First-principles data

According to r2SCAN+rVV10, amorphous Zn69Mg17In14 oxide (remark: a learned potential made the glass) has a mass density (ρ) of 5.355 g/cm^3, a Young's modulus E of 97.127 GPa, a cation coordination number (mean) of 4.309, a bond length averaged over all bonds of 2.011 Å and an energy of formation ΔE$_f$ of -1.775 eV per atom.

At the r2SCAN+rVV10 level, amorphous Hf60Si40 oxynitride with 50% N (remark: a learned potential made the glass) shows a mass density (ρ) of 7.28 g/cm^3.

At the r2SCAN+rVV10 level, glassy Ge–Se–S (17 at.% Ge, 55 at.% Se and 28 at.% S) (remark: a learned potential made the glass) shows a mass density (ρ) of 3.59 g/cm^3.

According to r2SCAN+rVV10, amorphous Hf50Ti33W17 oxide (remark: a learned potential made the glass) has a mass density (ρ) of 7.01 g/cm^3.

At the DFT (r2SCAN) level, melt-quenched amorphous Fe–Ta–Nb–P (63 at.% Fe, 14 at.% Ta, 8 at.% Nb and 15 at.% P) (remark: a learned potential made the glass) shows a mass density (ρ) of 9.20 g/cm^3.

According to r2SCAN+rVV10, glassy YHfO$_x$ (Y:Hf = 68:32) (remark: a learned potential made the glass) has a mass density (ρ) of 6.565 g/cm^3, a Young's modulus E of 121.006 GPa, a cation coordination number (mean) of 6.310, a bond length averaged over all bonds of 2.237 Å and an energy of formation ΔE$_f$ of -3.812 eV per atom.

According to r2SCAN+rVV10, glassy Hf-Al-O-N (cation ratio Hf:Al = 93:7, N/(N+O) = 0.5) (remark: a learned potential made the glass) has a mass density (ρ) of 9.76 g/cm^3.

At the r2SCAN+rVV10 level, glassy HfLaAlZrO$_x$ (Hf:La:Al:Zr = 68:19:7:6) (remark: a learned potential made the glass) shows a mass density (ρ) of 8.291 g/cm^3, a Young's modulus E of 130.812 GPa, a cation coordination number (mean) of 6.426, a bond length averaged over all bonds of 2.179 Å and an energy of formation ΔE$_f$ of -3.711 eV per atom.

At the r2SCAN+rVV10 level, amorphous Ta84Zr16 oxide (remark: a learned potential made the glass) shows a mass density (ρ) of 7.30 g/cm^3.

At the r2SCAN+rVV10 level, glassy SiZrMgPO$_x$ (Si:Zr:Mg:P = 55:18:16:11) (remark: a learned potential made the glass) shows a mass density (ρ) of 2.953 g/cm^3, a Young's modulus E of 80.100 GPa, a cation coordination number (mean) of 4.457, a bond length averaged over all bonds of 1.794 Å and an energy of formation ΔE$_f$ of -2.998 eV per atom.

At the r2SCAN+rVV10 level, amorphous Ta80Ti20 oxide (remark: a learned potential made the glass) shows a mass density (ρ) of 6.831 g/cm^3, a Young's modulus E of 97.100 GPa, a cation coordination number (mean) of 5.600, a bond length averaged over all bonds of 1.949 Å and an energy of formation ΔE$_f$ of -3.068 eV per atom.

According to r2SCAN+rVV10, glassy AlSnZnO$_x$ (Al:Sn:Zn = 39:39:22) (remark: a learned potential made the glass) has a mass density (ρ) of 5.235 g/cm^3, a Young's modulus E of 133.104 GPa, a cation coordination number (mean) of 5.061, a bond length averaged over all bonds of 1.961 Å and an energy of formation ΔE$_f$ of -2.269 eV per atom.